amorphous InGaZnO4 quenched at 3 K/ps, O atom (bonded to 2 In, 1 Ga and 1 Zn at 1.97 to 2.24 Å), pristine structure from quench run 8
functional: HSE06 on r2SCAN geometries
remark: such values missed their lab check; a learned potential made the glass; the sign means little, as η is near 1
C_Q (e²qQ/h) of ¹⁷O: -2.01 MHz